Formula & System & Method & Remark & Result \\
\hline
wurtzite ZnO with germanium substituted on 2.08% of cation sites and a compensating cation-vacancy concentration of 2.08% of cation sites & zero stress, single Zn₄₆GeO₄₈ SQS, lowest-energy unconstrained switching path found, 48 f.u. reversed & HSE06 on r²SCAN+rVV10 geometries & - & computed band gap Eg (at the transition state) 2.46 eV \\
zinc blende GaN with Be on 8.33% of the cation sites and Ge on 8.33% of the cation sites & stress-free, one quasi-random Ga40Be4Ge4N48 cell & PBEsol & the same calculation in HSE06 missed its lab check & computed band gap Eg (counting any defect levels) 1.76 eV \\
antipolar orthorhombic Pbca HfO₂ with cation fractions of 6.25% aluminum and 3.12% molybdenum & stress-free, Hf₂₉Al₂MoO₆₄ SQS supercell, one configuration & HSE06 on r²SCAN+rVV10 geometries & not checked against measurements & computed band gap Eg (counting any defect levels) 3.29 eV \\
aluminum-doped Hf₀.₅Zr₀.₅O₂, antipolar orthorhombic phase (Pbca), 12.5% of cation sites doped, 3.12% of oxygen sites vacant as compensation & in-plane lattice fixed to the polar phase's (111) plane at +2% biaxial strain, most stable orientation of this phase, one Hf₁₄Zr₁₄Al₄O₆₂ special quasirandom structure & HSE06 on r²SCAN+rVV10 geometries & not checked against measurements & computed band gap Eg (counting any defect levels) 5.39 eV \\